crystal  space group  system  theory  remark  result  observed
CaPd2As2  I4/mmm  (100) surface, 4.3 Å film  r²SCAN  -  electron work function 4.23 eV  -
InGaP2  P3m1  -  HSE06@PBE  -  computed band gap 1.18 eV  Ga0.5In0.5P (alloy, F-43m): band gap = 1.98 eV
monoclinic WMo3Te5Se3  Pm  -  LDA  doubtful  electron effective mass 0.58 m_0  -
alpha-Sn  -  (110) face, 4.7 Å film with H-terminated surfaces  GGA-PBE  -  conduction band minimum below the vacuum level 3.72 eV  -
SnC  Pnnm  (001) surface, 5.3 Å film  GGA-PBEsol  -  mean density of states in a window of roughly ±0.2 eV centred on EF 0.488 states/eV per atom  -
cubic PbNbO3  Pm-3m  -  r²SCAN  -  volume 13.4 A^3/atom  -
HfTeS  -  isolated sheet  HSE  doubtful: it includes the strain energy of another functional's geometry  E_mix (reference: HfS2 and HfTe2 sheets of the same type) 23.03 meV atom⁻¹  -
monoclinic CoNiSi4  C2/m  (001) face, 6.4 Å slab  LDA  -  average nearest-neighbor distance ⟨dNN⟩ 2.268 angstrom; film thickness (nucleus to nucleus) 5.335 angstrom; shortest interatomic contact 2.234 angstrom  -